Computed values

HSE06 run on C_Si near the 4H-SiC(1-100)/SiO2 interface, interface 2, site 1.3 Å inside 4H-SiC, with 3 C and 1 O nearest neighbours bonded (remark: one site in one model; this method missed its lab check) finished: C-13 isotropic hyperfine constant (A_iso) on the maximum-spin atom, charge state -1 = 127.0 MHz